First-principles data

1. Ag2Pd3Zn in No. 123: DFT (PBEsol) minimum optical phonon frequency ω_min at the Γ point (imaginary modes negative) 79.24 cm^-1, phonon contribution to the basal-plane electrical resistivity at 300 K 2.558 μΩ·cm, phonon resistivity ρph parallel to c at T = 300 K 2.893 μΩ·cm, λep 0.106, electronic mean free path ℓ at 300 K 45.10 nm
2. TaSn3S5Te3 in No. 6: optB88-vdW volume per atom 27.9 Å^3/atom
3. PbGe5 in No. 115: DFT-LDA DOS near EF (about ±0.4 eV) 0.143 states/eV per atom
4. Mg2VO3 in No. 71: hybrid DFT (HSE06) theoretical band-gap energy 3.27 eV
5. Sb3ScSe2S2Te2 in No. 8: rVV10 volume per atom 28.1 Å^3/atom
6. PbSi3C3Sn in Pm, -2% biaxial strain in the (001) plane: hybrid DFT (HSE06) theoretical band-gap energy 0.00 eV
7. In2GaAsBi2 in No. 44: DFT-LDA ΔEf 0.00 eV/atom
8. LaZn3Si in No. 107: PET-OMat-S (machine-learned potential) volume per atom 19.1 Å^3/atom
9. Sc2SeS2 in Pm: vdW-DF2 effective mass of electrons 0.93 m₀
10. KBaSF in No. 129: PET-MAD-S 1.6 (machine-learned potential) ΔEf -2.58 eV/atom
11. La2CoNiSe6 in No. 148: optB88-vdW volume per atom 22.2 Å^3/atom
12. CaTi2O4-type MgAl2O4: rigid-ion Morse (force field) E − E(Fd-3m) 5.73 meV/atom